## Co4La5 (space group C2/m)
r2SCAN meta-GGA results
states at the Fermi level: 0.75 per eV per atom

## C4H5CdClN2O3 (space group P21/c)
r2SCAN+rVV10 shifted to the HSE06 gap results
refractive index at 589 nm (perpendicular to the bc plane): 1.59
refractive index at 589 nm (along b): 1.83
refractive index at 589 nm (along c): 1.84

## Tl2SrSiO4 (space group Pmn21)
r2SCAN+rVV10 results
mean electron effective mass: 0.51 m_e

## As3ZnZr5 (space group P63/mcm)
r2SCAN meta-GGA results
permittivity at 633 nm (ε1): -1.3
permittivity at 633 nm (ε2): 23